Simulation summary

According to DFT (LDA), a (110)-oriented ZrNbMn2 surface in P4/mmm (thickness t = 8.7 Å) has a net spin moment of 0.42 Bohr magnetons per atom. At the GAM level, a (100) slab of WRh2Co (approximately 8 Å in thickness, {0001}-oriented in the parent hexagonal frame, iridium in place of the outermost cobalt) shows a net spin moment of 0.23 Bohr magnetons per atom. At the HISS level, a (100) slab of Rh6CoPt2 (~11 Å thick, indexed on the ordered crystal's axes, outermost Rh replaced by Cu) shows a net spin moment of 0.75 Bohr magnetons per atom. At the DFT-PBEsol level, a (11-20)-oriented Cs2NaMnH6 surface in P-3m1 (thickness t = 9.3 Å) shows a net spin moment of 0.20 Bohr magnetons per atom. According to DFT-r2SCAN, the (10-11) surface of Fe8Al3 in R-3m (6.9 Å film) has a net spin moment of 1.87 Bohr magnetons per atom. According to DFT-r2SCAN, a (010)-oriented Mn2Fe5 surface in P-1 (thickness t = 10.6 Å) has a net spin moment of 3.08 Bohr magnetons per atom. According to DFT-r2SCAN, Cu5CoPt2Ni6 in Cm has a net spin moment of 0.45 Bohr magnetons per atom. According to DFT-HSE06, a (101)-oriented FeSn4 surface in P4/mcc (thickness t = 6.4 Å) has a net spin moment of 0.43 Bohr magnetons per atom. According to DFT-HSE06, a (100)-oriented Fe10Si surface in C2/m (thickness t = 9.9 Å) has a net spin moment of 2.62 Bohr magnetons per atom. According to DFT-PBEsol, MnNi5Zn6 in Immm has a net spin moment of 0.27 Bohr magnetons per atom. According to DFT-HSE06, a (100)-oriented CaMnRuGe2 surface in I-4m2 (thickness t = 6.0 Å) has a net spin moment of 0.69 Bohr magnetons per atom. At the DFT-PBEsol level, UBi in Fm-3m shows a net spin moment of 1.36 Bohr magnetons per atom. According to DFT-PBEsol, the (001) surface of NiGaO3 in R-3 (8.8 Å film) has a net spin moment of 0.20 Bohr magnetons per atom. According to DFT-r2SCAN, the (110) surface of MgSc2Co in P4/mmm (6.6 Å film) has a net spin moment of 0.04 Bohr magnetons per atom. According to DFT-r2SCAN, a (0001)-oriented Sr3MnN3 surface in P63/m (thickness t = 7.8 Å) has a net spin moment of 0.29 Bohr magnetons per atom. According to DFT-PBEsol, Gd2TaNbO8 in P2 has a net spin moment of 1.17 Bohr magnetons per atom. According to PBEsol+SOC, CsUTiTe5 in Pmma has a net spin moment of 0.17 Bohr magnetons per atom. At the DFT-r2SCAN level, a (110)-oriented Ti4Fe5Ga surface in P4/mmm (thickness t = 4.1 Å) (remark: doubtful) shows a net spin moment of 0.54 Bohr magnetons per atom. According to DFT-PBEsol, V2PdAu5 in I4/mmm has a net spin moment of 0.82 Bohr magnetons per atom. According to mBEEF, Fe5Si3 in Im-3m has a net spin moment of 0.50 Bohr magnetons per atom. In the lab, Fe5Si3 (D8_8 (Mn5Si3 type), P63/mcm) shows a saturation moment per atom of 0.606 μB (0 K). According to HSEsol, a (100) slab of Fe3Ir8 (slab thickness ca. 8 Å, Miller indices {510} referred to the underlying cubic lattice) has a net spin moment of 1.11 Bohr magnetons per atom. According to DFT-HSE06, the (11-20) surface of Mo3MnGa2C2 in P3m1 (6.0 Å film) has a net spin moment of 0.55 Bohr magnetons per atom. At the DFT-r2SCAN level, a (001)-oriented Co2Pd3Ni4 surface in C2/m (thickness t = 5.5 Å) shows a net spin moment of 0.95 Bohr magnetons per atom. According to TM, YFe2Ge2 in I4/mmm has a net spin moment of 0.32 Bohr magnetons per atom.